{"compound": "Na2NbBiO6", "space_group": "R-3", "method": "PBEsol", "effective mass of electrons [mₑ]": 0.50}